CH3CH(CH3)NCCH3* → CH3CH(CH3)NCCH2* + H* step on a NiSi(010) slab
functional: non-spin-polarized r2SCAN+rVV10//rev-vdW-DF2
remark: the same calculation in rev-vdW-DF2 missed its lab check; these minima needn't be the lowest
activation barrier of the forward step, referenced to the local minimum just before the saddle point: 0.919 eV
barrier of the reverse reaction from the nearest minimum on the product side of the transition state: 0.343 eV